Computed values

orthorhombic ClIIn₂O₂ (Pmm2) was studied in HSE06, where its calculated band gap equals 1.83 eV.
CaN (C2/m) was studied in r2SCAN+rVV10, where its net moment equals 0.00 μB per atom.